| compound | space group | functional | mean density of states in a window of roughly ±0.4 eV centred on EF [states/eV per atom] |
|---|---|---|---|
| ZrCoZnIn | F4̄3m, No. 216 | DFT (PBEsol) | 0.517 |